Computed values

Calculations on monoclinic K2S2O7 [C2/c] with DD-RSH-CAM yield a theoretical difference between the lowest direct and fundamental band gaps (E_dir − E_g) in DD-RSH-CAM of 0.03 eV.
Calculations on tetragonal ZnBe3Te4 [I-42m] with DD-RSH-CAM with spin-orbit coupling yield a theoretical difference between the lowest direct and fundamental band gaps (E_dir − E_g) in DD-RSH-CAM of 0.00 eV.
With DD-RSH-CAM with spin-orbit coupling, we obtain for monoclinic Ag4HgGe2S7 [Cc] a theoretical difference between the lowest direct and fundamental band gaps (E_dir − E_g) in DD-RSH-CAM of 0.10 eV.
Calculations on BeWN2 [P63mc] with DD-RSH-CAM with spin-orbit coupling yield a theoretical difference between the lowest direct and fundamental band gaps (E_dir − E_g) in DD-RSH-CAM of 0.17 eV.